r²SCAN ΔSCF on r²SCAN+rVV10 geometries run on bare RuAl (110) substrate, surface Ru atom (bonded to 6 Al and 4 Ru, and to 2 C and Ru of the adsorbate; 0.3 Å above the adsorbate-free surface's top heavy atom) beside reacted RuCp2 (split into C10H9Ru (on Al and Ru) and H (on Ru)), coverage 1.00 per nm² (remark: its lab check passed, but had no case like this; other products may be lower) finished: core-level Ru 3d5/2 binding-energy shift (relative to the substrate's own line) = 0.46 eV, initial-state part of the Ru 3d5/2 shift (relative to the substrate's own line) = 0.46 eV, final-state (screening) part of the Ru 3d5/2 shift (relative to the substrate's own line) = 0.00 eV